When Y$_3$ZnN in P4/mmm, no. 123 is calculated with SevenNet-0 (machine-learned potential) (remark: without LO-TO splitting), the highest-frequency Γ mode without LO–TO splitting is 315 cm-1.